Simulation summary

* Mg₆TiO₈(100) surface (space group P4₃32): r2SCAN meta-GGA surface formation energy 1.06 J/m²
* Cu₂Al₂Si₃P₄Se₄ (space group P4̄): HSE06 hybrid DFT mean atomic volume 20.5 Å3/atom
* NaCaLa₄Pt₆As₆ (space group C2), Vac_La⁰: r2SCAN meta-GGA vacancy-induced change in total magnetic moment 0.00 μ_B
* FeCo₃ (space group Pm3̄m): r2SCAN meta-GGA density ρ 8.73 g/cm^3, E_compound − E_competing phases 97 meV atom⁻¹, cohesive energy per atom 4.72 eV atom⁻¹, density of states at the Fermi level 0.54 per eV per atom
* SrSiN₂ (space group P2₁/c): r2SCAN meta-GGA incompressibility 110 GPa
* Sc₅Zr₂N₉ (space group P4/mmm): r2SCAN meta-GGA incompressibility 184 GPa
* Cu₃Ga₉O₁₆ (space group P1̄): r2SCAN+U+rVV10 incompressibility 183 GPa
* TlAg4Zn8Al3Te16 (space group P-4m2): HSEsol calculated band gap with SOC 1.25 eV, density ρ 5.81 g/cm^3, E_compound − E_competing phases 10 meV atom⁻¹
* YZr2N3 (space group P-3m1), (10-12) surface: RPBE H adsorption energy (RPBE) -0.17 eV
* Co₂O₃ (space group I4̄m2): r2SCAN+U+rVV10 heat of formation -0.89 eV atom⁻¹
* Na2Hf5N6 (space group R-3m): r2SCAN meta-GGA incompressibility 116 GPa
* ThCo₂Be₃Al₆(112̄0) surface (space group P6/mmm), no spin: r2SCAN meta-GGA surface formation energy 1.63 J/m²
* RbY₂Th₆Al₁₄Te₂ (space group R3̄m): r2SCAN meta-GGA density ρ 5.96 g/cm^3, E_compound − E_competing phases 39 meV atom⁻¹, cohesive energy per atom 4.64 eV atom⁻¹, density of states at the Fermi level 0.34 per eV per atom
* Sc₂Hf₃Pt₃Cu₂Sn₅(112̄) surface (space group C2): r2SCAN meta-GGA surface formation energy 1.65 J/m²
* Ba₂TeO₅ (space group Pnma): r2SCAN meta-GGA density ρ 6.45 g/cm^3, E_compound − E_competing phases -15 meV atom⁻¹, cohesive energy per atom 4.88 eV atom⁻¹
* Sr₂Ca₃F₁₀ (space group R3̄m), ion: Mn2+: r2SCAN+U, scaled to measurement r²SCAN+U emission energy Eem of Mn²⁺ 2.43 eV